We ran r2SCAN+rVV10 on ZrHf2N4 (space group Pnma, No. 62) and found that its shear modulus of elasticity is 110 GPa and its Young's modulus is 283 GPa.

We ran the study of doping limits (r2SCAN+rVV10, against HSE06's band edges) on InSiSe3 (space group P-31m, No. 162) and found that its CBM energy minus n-type Fermi-level pinning energy is -0.45 eV.

When ZnCu6Ge (space group P4/mmm, No. 123) is calculated with r2SCAN+rVV10, the bulk modulus K is 155 GPa.

When ordered Zr0.75Ti0.25O2 (space group I-42m, No. 121) is calculated with HSE06 hybrid DFT, the high-frequency dielectric constant is 4.79, the frequency of the lowest Γ-point optical mode is 102 cm^-1 and the maximum zone-center phonon frequency with LO-TO splitting is 820 cm^-1.

We ran r2SCAN meta-GGA on a FeSr3N3(10-11) slab (space group P6_3/m, No. 176) and found that its surface energy per unit area is 0.83 J/m2.

When Pt2RbS3 (space group R-3m, No. 166) is calculated with DD-r2SCANH with spin-orbit coupling, the theoretical E_gap is 2.27 eV.

When CsTm2Cu3Se5 (space group Cmcm) is calculated with HSE06 hybrid DFT (remark: 4f levels left out), the theoretical lowest direct bandgap is 2.24 eV and the theoretical energy gap including spin-orbit interaction is 2.03 eV.

When AlAsO3 (space group R-3, No. 148) is calculated with G0W0@r2SCAN (with r2SCAN's spin-orbit coupling added), the theoretical lowest direct G₀W₀ quasiparticle gap including SOC is 6.91 eV and the theoretical difference between the direct and fundamental band gaps (G0W0+SOC) is 0.45 eV.

When Ta2Ba3S7 (space group I4/mmm, No. 139) (face: (0 0 1)) is calculated with r2SCAN, with faces that a learned potential relaxed and DFT didn't, the E_f (5 nm NP, from slabs relaxed by MLIP, not DFT) is -1.707 eV/atom.

We ran r2SCAN meta-GGA on Ca3In2O6 (space group Pmc21) and found that its shear modulus of elasticity is 60 GPa and its Young's modulus is 156 GPa.

When an In3AgP2Te2(114) slab (space group P-4m2, No. 115) is calculated with r2SCAN meta-GGA, the molecular H2 adsorption energy (DFT, r2SCAN) is -0.06 eV.

When CaO3 (space group Aea2, No. 41) is calculated with r2SCAN meta-GGA, the heat of formation is -1.54 eV/atom.

When Ni2Co7 (space group P-31m, No. 162) is calculated with DFT (PBEsol), the bulk modulus K is 242 GPa.

We ran r2SCAN meta-GGA on VNi2Te3 (space group P6_3/mmc, No. 194) (remark: the magnetic order is undecided) and found that its maximum local magnetic moment is 2.35 μ_B, its magnetization is 0.00 T, its magnitude of the spin polarization at the Fermi level is 0.00 % and its energy change from FM to the most stable non-FM ordering is -2 meV per magnetic atom.

We ran TASK on ReSbO6 (space group P2_1/m, No. 11) and found that its theoretical smallest vertical gap minus fundamental gap at the TASK level is 0.01 eV.

When a TmSm3O6(21-34) slab (space group R-3, No. 148) is calculated with r2SCAN meta-GGA (remark: about 0.3 eV less on a face of like energy; 4f levels left out), the CBM depth below vacuum (semi-local functional) is 0.55 eV and the ionization potential (semilocal DFT) is 5.18 eV.